When a single Co atom adsorbed at an A-type, square-microfaceted step of Ir(111) is calculated with RPBE, the energy change on moving from the terrace to the foot of the step is -1.055 eV.